Calculated properties

CsYCdSe3 (Cmcm), cadmium on the cesium site (CdCs) | r2SCAN+rVV10 with HSE06 band edges | transition level above valence band (+1/-1): 1.54 eV | transition level below conduction band (+1/-1): 1.60 eV
Sr0.35Ba0.65WO4 (I41/a), random alloy | r2SCAN | volume: 16 Å³ per atom
(101) CuMgZnF6 surface (P4_2nm), top layer F, then Cu, F and F, from the bulk band edges | HSE06 | ionization energy: 8.4 eV
ScCr6Ge6 (Amm2), (011) surface, ending in 2 Ge over 2 Cr | r2SCAN | work function: 4.6 eV
tungsten sulfide selenide (P-3m1) | r2SCAN+rVV10 | nearest neighbours (W–S): 2.41 Å | nearest neighbours (W–Se): 2.52 Å
Ca6RhPt (Amm2) | r2SCAN+rVV10 | nearest neighbours (Ca–Rh): 2.87 Å | nearest neighbours (Ca–Pt): 2.90 Å
(10-10) Ba2H3Br surface (P-3m1), top layer half a layer of HBr, then BaH, from the bulk band edges | r2SCAN | ionization energy: 4.5 eV
Be2Sn2As3P (C2), tin vacancy (VSn) | r2SCAN with HSE06 band edges | transition level above valence band (+1/0): 0.13 eV | transition level below conduction band (+1/0): 1.24 eV
Si2N2O (Cmc21), P on Si's site | r2SCAN | transition level above valence band (+1/-1): 3.96 eV
(001) La2Y2Sn2O surface (I4/mmm), top layer La, then Sn | r2SCAN | work function: 2.3 eV
(001) Mg2Cd3TeS4 surface (I-4m2), top layer half a layer of Te, then Cd, from the bulk band edges | HSE06 | ionization energy: 6.6 eV
(110) zinc-blende ZnSe surface (F-43m), top layer ZnSe, then ZnSe, from the bulk band edges | r2SCAN | ionization energy: 5.9 eV; vs observed: ionisation energy = 6.82 eV ((110) face, photothreshold)
LiNbO3-type zinc metagermanate, neutral zinc vacancy (VZn), Zn-rich conditions | r2SCAN | unrelaxed formation energy: 7.07 eV
(001) Cu2Sc2O5 surface (Pna2_1), top layer half a layer of O, then Cu | r2SCAN | mean surface energy: 1.26 J/m² | empty surface states below conduction bottom: 0.75 eV | mean tensile surface stress averaged over directions: -0.1 N/m
(100) LaAuO3 surface (Pbcm), top layer LaO2, then O, from the bulk band edges | r2SCAN | electron affinity: 3.0 eV
(0001) cuprous phosphate surface (P-3m1), top layer 3 O, then 3 Cu, from the bulk band edges | HSE06 | ionization energy: 5.9 eV
orthorhombic perovskite calcium zirconium sulfide, sulfur vacancy (VS), 4c site at fractional coordinates (0.46, 0.25, 0.63), growth optimized for forming this defect | r2SCAN with HSE06 band edges (remark: further charges may be stable) | formation energy with Fermi level at valence band top (charge +2): -1.49 eV | formation energy with Fermi level at valence band top (charge +1): 0.52 eV | formation energy with Fermi level at valence band top (charge 0): 2.54 eV
AgCd2AlS4 (I-42m), sulfur vacancy (VS) | HSE06 | transition level above valence band (+2/0): 1.20 eV | transition level below conduction band (+2/0): 1.27 eV
(001) farringtonite magnesium orthophosphate surface, top layer half a layer of Mg, then O | r2SCAN | surface energy: 1.0 J/m²
ScHf3Si4 (Pm), (012) surface, ending in 2 Si over 2 Hf | r2SCAN | work function: 4.2 eV
HfTaCr4 (F-43m), (100) surface, ending in Hf over 2 Cr | r2SCAN | work function: 3.4 eV
wurtzite indium monoarsenide, indium on the arsenic site (InAs) | r2SCAN+rVV10 with HSE06 band edges | transition level above valence band (+1/0): 0.26 eV | transition level below conduction band (+1/0): 0.21 eV
Sr2CaRh (Cmcm) | r2SCAN+rVV10 | volume: 34 Å³ per atom
(100) SmBS3 surface (Pna2_1), top layer half a layer of S, then Sm, B, S, S, S, S, B, Sm and 2 S | r2SCAN | surface energy: 0.4 J/m²
SrCrO4 (I41/a), F on O's site | r2SCAN with HSE06 band edges (remark: further charges may be stable) | zero phonon line (hole capture at charge 0): 2.37 eV | relaxation energy (hole capture at charge 0): 0.98 eV | mean phonon energy (hole capture at charge 0): 74 meV | lower bound on the Huang Rhys factor (hole capture at charge 0): 13.2 | classical barrier to nonradiative capture (hole capture at charge 0): 0.49 eV | emission peak if radiative (hole capture at charge 0): 1.38 eV
monoclinic zirconium(IV) oxide (P2_1/c), tantalum substitutional on zirconium (TaZr) | HSE06 (remark: further charges may be stable) | transition level above valence band (+1/0): 4.53 eV | transition level below conduction band (+1/0): 0.68 eV
(10-17) La2OSeF2 surface (R-3m), top layer F, then O | r2SCAN | outer atoms move out from slab middle (F): -0.23 Å
monoclinic hafnium(IV) oxide (P2_1/c), indium–niobium complex (InHf–NbHf) | HSE06 | binding energy (positive if they attract) (Fermi level at mid-gap): 0.33 eV | binding energy (positive if they attract) (Fermi level at the conduction band's bottom): -0.22 eV | binding energy (positive if they attract) (between neutral defects): 3.51 eV
pyrope (Mg3Al2Si3O12), scandium substitutional on magnesium (ScMg) | r2SCAN with HSE06 band edges | unpaired electrons (charge +1): 0.00 | unpaired electrons (charge 0): 1
Y3ScO6 (Cmc21), interstitial Sc | r2SCAN with HSE06 band edges (remark: further charges may be stable) | unpaired electrons (charge +3): 0.00 | unpaired electrons (charge +2): 1
PdRhTe4 (P2/m) | r2SCAN+rVV10 | layer spacing in the crystal: 5.25 Å | shortest contact between layers: 3.26 Å
(001) tetragonal Ruddlesden-Popper Sr3Hf2O7 surface, top layer O, then Sr, from the bulk band edges | HSE06 | ionization energy: 5.3 eV